Task: estimate the PBEsol, with HSE06's band energies result for MgGeP2 (I-42d).
Answer: percentage of hole resistivity due to acoustic phonon scattering (rounded to the nearest 5%) 10 %, momentum relaxation time τ_m for holes 84 fs, c-axis hole mobility (tetragonal, trigonal or hexagonal crystal) 430 cm²/Vs, μ_h (best axis, full matrix elements) 430 cm²/Vs, magnitude of the thermoelectric power α for hole doping of 10¹⁸ cm⁻³ within that model 340 μV/K and m*_DOS,h (HSE06 bands) 0.44 m0

Task: estimate the PBEsol, with HSE06's band energies result for ZnIn₂SnP₄ (#121).
Answer: percentage of hole resistivity due to acoustic phonon scattering (rounded to the nearest 5%) 15 %, momentum relaxation time τ_m for holes 76 fs, c-axis hole mobility (tetragonal, trigonal or hexagonal crystal) 230 cm²/Vs, μ_h (best axis, full matrix elements) 260 cm²/Vs, magnitude of the thermoelectric power α for hole doping of 10¹⁸ cm⁻³ within that model 430 μV/K and m*_DOS,h (HSE06 bands) 0.64 m0

Q: What does PBEsol, with HSE06's band energies give for Rb2TiTeO6 (R3)?
A: The percentage of hole resistivity due to acoustic phonon scattering (rounded to the nearest 5%) is 5 %, the momentum relaxation time τ_m for holes is 1 fs, the c-axis hole mobility (tetragonal, trigonal or hexagonal crystal) is 0.0 cm²/Vs, the μ_h (best axis, full matrix elements) is 0.0 cm²/Vs, the magnitude of the thermoelectric power α for hole doping of 10¹⁸ cm⁻³ within that model is 790 μV/K and the m*_DOS,h (HSE06 bands) is 18.87 m0.

Task: estimate the PBEsol, with HSE06's band energies result for LuAgTe₂ (#156) (carriers: holes).
Answer: percentage of hole resistivity due to acoustic phonon scattering (rounded to the nearest 5%) 0.00 % and m*_DOS,h (HSE06 bands) 0.30 m0

Task: estimate the PBEsol, with HSE06's band energies result for CsKAg₂Te₂ (#164).
Answer: percentage of hole resistivity due to acoustic phonon scattering (rounded to the nearest 5%) 0.00 %, momentum relaxation time τ_m for holes 30 fs, c-axis hole mobility (tetragonal, trigonal or hexagonal crystal) 24 cm²/Vs, μ_h (best axis, full matrix elements) 340 cm²/Vs, magnitude of the thermoelectric power α for hole doping of 10¹⁸ cm⁻³ within that model 350 μV/K and m*_DOS,h (HSE06 bands) 0.36 m0

Q: What does PBEsol, with HSE06's band energies give for CdSiP2 (I-42d)?
A: The percentage of hole resistivity due to acoustic phonon scattering (rounded to the nearest 5%) is 10 %, the momentum relaxation time τ_m for holes is 82 fs, the c-axis hole mobility (tetragonal, trigonal or hexagonal crystal) is 440 cm²/Vs, the μ_h (best axis, full matrix elements) is 440 cm²/Vs, the magnitude of the thermoelectric power α for hole doping of 10¹⁸ cm⁻³ within that model is 340 μV/K and the m*_DOS,h (HSE06 bands) is 0.43 m0.